DFT results

Q: What does r2SCAN meta-GGA give for triclinic Li2CaMgBr4Cl2 [P1, No. 1] (-1% uniaxial strain along [010])?
A: The computed minimum direct energy gap is 5.465 eV.

Task: estimate the optB88-vdW result for tetragonal TiRu4Zn2Ge [P4/mmm, No. 123].
Answer: cell volume per atom 14 Å³ per atom

Task: estimate the PET-OMat-S+D3(BJ) (machine-learned potential) result for rhombohedral hafnium(IV) selenide (HfSe2) [R-3m, No. 166].
Answer: cell volume per atom 25 Å³ per atom

Task: estimate the DFT-LDA result for TaMoCN [Pmm2].
Answer: DOS near EF (about ±0.2 eV) 0.115 states/eV per atom

Task: estimate the PET-OMat-S (machine-learned potential) result for Ga5AlP4As2 [P3m1] (-1% uniaxial strain along [11-20]).
Answer: lowest optical phonon frequency at Γ (imaginary shown as negative) 39.30 cm-1

Task: estimate the DFT-LDA result for tetragonal ZrNbW2Ge2 [P4mm, No. 99].
Answer: computed band gap Eg 0.0 eV

Task: estimate the rev-vdW-DF2 result for orthorhombic VPd [Pmma, No. 51].
Answer: cell volume per atom 14 Å³ per atom

Q: What does r2SCAN meta-GGA give for monoclinic BaSr2NiO4 [C2/c, No. 15] (at 7.5 GPa)?
A: The maximum spin magnetic moment on a single atom is 1.348 μ_B.

Task: estimate the optPBE-vdW result for hexagonal Ti3Cu3SiGe2 [P-62m, No. 189].
Answer: DOS near EF (about ±0.2 eV) 0.837 states/eV per atom

Task: estimate the r2SCAN meta-GGA result for trigonal BeZn2Se3 [P3m1, No. 156].
Answer: cell volume per atom 21 Å³ per atom

Task: estimate the r2SCAN meta-GGA result for tetragonal ScNbMoGa [P4mm, No. 99] (+1% biaxial strain in the (110) plane) (remark: doubtful).
Answer: largest Mo–ligand distance in the first coordination shell 2.941 Å

Q: What does r2SCAN meta-GGA give for rhombohedral Lu2FeZnO6 [R-3, No. 148] (remark: doubtful)?
A: The cell volume per atom is 11 Å³ per atom.

Task: estimate the r2SCAN meta-GGA result for Nb3Al5 [Fmm2].
Answer: density ρ 5.155 g cm⁻³, mean NN distance 2.774 Å, a-axis length 6.056 Å, unit-cell edge length b 7.343 Å, c lattice constant 11.99 Å and average of the 12 shortest interatomic distances from the Nb site 2.884 Å

Task: estimate the r2SCAN+D3(BJ)-ATM result for monoclinic AgCd2InSe4 [Cm, No. 8].
Answer: cell volume per atom 28 Å³ per atom

Q: What does PET-OMat-S (machine-learned potential) give for tetragonal FeZn2Cu [P4/mmm, No. 123]?
A: The bulk modulus K is 114 GPa.

Q: What does MACE-MPA-0 (machine-learned potential) give for Sr2Ru4Ge2AsP [Amm2] (+2% biaxial strain in the (100) plane, other dimensions held)?
A: The total energy per atom referenced to zero strain is 7.978 meV/atom and the average of the two in-plane principal stresses (tension taken as positive) is 3.155 GPa.